First-principles data

* Co7Ga3 [C2/m], interstitial O: DFT (r2SCAN) (remark: with a doubt in its output) binding energy of an extra oxygen atom to the host lattice -0.15 eV
* intermetallic CoRu₃In [Cm, No. 8]: DFT (r2SCAN) formation energy per atom 0.25 eV per atom
* scandium zirconium nitride (ScZr₄N₅) [Immm, No. 71]: DFT (r2SCAN) formation energy per atom -2.00 eV per atom
* vanadium iron arsenide (VFeAs₂) [Pbcn, No. 60], (0 0 1) slab: DFT (r2SCAN) work function Φ 4.93 eV
* bismuth aluminum selenide (BiAlSe₃) [Ama2, No. 40]: r2SCAN+D4 calculated electronic band gap 1.96 eV
* lanthanum silver oxide (La₄AgO₇) [C2/m, No. 12]: hybrid DFT (HSE06) (remark: without spin-orbit coupling) electron complexity factor (HSE06) 6.6, me* (HSE06, lightest direction) 0.37 m₀, HSE06 minimum direct CB1–CB2 splitting near the CBM 2.17 eV, assured Nv*K* for electrons (HSE06) 4.6, assured electron density-of-states effective mass (HSE06) 2.62 m₀, minimum direct CB1–CB2 splitting near the CBM (HSE06, up to 5 eV) 2.17 eV
* barium titanium oxide (Ba₂TiO₄) [I4/mmm, No. 139], (0 0 1) slab: DFT (r2SCAN) VBM depth below vacuum 3.36 eV
* double perovskite Ca₃TeO₆: hybrid DFT (HSE06) calculated electronic band gap 5.53 eV
* epsilon-TaN [P6̄2m, No. 189], (213̄0) slab: DFT (r2SCAN) specific surface energy 3.07 J m⁻²
* magnesium nickel iridium oxide (Mg₂NiIrO₆) [P2₁/c, No. 14]: DFT (r2SCAN) modulus of elasticity in shear 77 GPa, Young's modulus E 199 GPa
* CuSCN [P63mc]: r2SCAN, averaged at 300 K, over all directions average hole effective mass 1.06 m₀
* MgIn2SnAs4 [I-42m], interstitial Zn: a hydrogen-like model (on r2SCAN+rVV10's band mass) (remark: a hydrogen-like estimate) EC − ED (HSE06) 0.01 eV, deepest defect transition level measured from the nearer of the VBM and CBM (HSE06) 0.02 eV